Calculated properties

RPBE gives Rh (fcc) sigma-9 (114)[1-10] symmetric tilt boundary containing Cu (one solute per 1.23 nm² of boundary area) (remark: only its sign in r2SCAN was checked against measurements; the fracture surfaces are metastable) a Rice-Wang change in cleavage work per impurity atom (negative when embrittling), impurity at its minimum-energy site on either cleaved surface of -0.41 eV.
GGA-PBEsol predicts that Ta at the coincidence interface of Mo(110) with O-terminated α-quartz SiO2(0001) (one solute atom per 1.19 nm², matched at 17:6 surface cells, rotated by 4.7°, SiO2 strained by -0.9% and -4.3%) (remark: the same calculation in r2SCAN missed its lab check; an idealized interface, with no sites tried inside the SiO2; the partner has distorted; the conductor would break within itself first; the fracture surfaces are metastable; the bare oxygen-rich face may have a lower form) has an effect of solute on work of separation, per solute atom, Rice-Wang (positive = cohesion-enhancing, negative = embrittling), Mo-side fracture surface carrying the solute of 0.48 eV.
RPBE predicts that sulfur atom replacing nickel at the Σ3 [1-10](111) symmetric tilt grain boundary in NiAl of CsCl type (one solute per 0.57 nm² of boundary area) (remark: not checked against measurements) has a Rice-Wang change in cleavage work per impurity atom (negative when embrittling), impurity at its minimum-energy site on either cleaved surface of -2.94 eV.
RPBE gives Ni_Co at the Σ11 (113)[1-10] symmetric tilt grain boundary in CaF2-type CoSi2 (one solute per 0.94 nm² of boundary area) (remark: not checked against measurements; the fracture surfaces are metastable) a Rice-Wang change in cleavage work per impurity atom (negative when embrittling), impurity at its minimum-energy site on either cleaved surface of -0.40 eV.
GGA-PBEsol gives Si substituting for Cu at the metastable form of the coincidence interface of Al-terminated θ-CuAl2(001) with Ta-terminated WC-type TaN(0001) (1.08 nm² of interface per solute atom, surface cell ratio 3:15, relative rotation 15°, residual TaN strain 0.1% / -3.7%) (remark: the same calculation in r2SCAN missed its lab check; an idealized interface, with no sites tried inside the TaN; the clean interface may be only metastable; the fracture surfaces are metastable; a lower, rearranged form isn't counted; the conductor would break within itself first) a Δ(2γ_int) per solute atom in the Rice-Wang model, solute on the CuAl2 fracture surface (negative = embrittling) of 0.34 eV.
GGA-PBEsol gives copper at the Σ9 (114)[1-10] symmetric tilt grain boundary in bcc molybdenum (one solute per 0.84 nm² of boundary area) (remark: only its sign in r2SCAN was checked against measurements) a Rice-Wang embrittlement energy per solute atom, signed negative for embrittlers and positive for cohesion enhancers, solute not redistributed after cleavage of -0.50 eV.
r²SCAN predicts that Mg at the Σ11 (113)[1-10] symmetric tilt grain boundary of fcc Ir (one solute per 0.86 nm² of boundary area) (remark: only its sign was checked against measurements) has a Rice-Wang embrittlement energy per solute atom, signed negative for embrittlers and positive for cohesion enhancers, solute not redistributed after cleavage of -0.76 eV and a change in the Griffith work of interfacial separation due to the solute (solute left at the site where cleavage finds it) of -0.14 J/m^2.
GGA-PBEsol predicts that Cl-for-Al substitution at the (112)[1-10] symmetric tilt grain boundary in the θ phase CuAl2 (one solute per 0.83 nm² of boundary area) (remark: not checked against measurements; the fracture surfaces are metastable) has a Rice-Wang embrittlement energy per solute atom, signed negative for embrittlers and positive for cohesion enhancers, solute not redistributed after cleavage of -1.95 eV.